Calculated properties

SnFe5 (No. 65) | r²SCAN+rVV10 | volumetric mass density: 8.39 g/cm³ | signed distance to the hull of all other phases (positive above): 80 meV per atom | E_coh per atom: 4.60 eV per atom | total DOS at the Fermi energy: 0.55 per eV per atom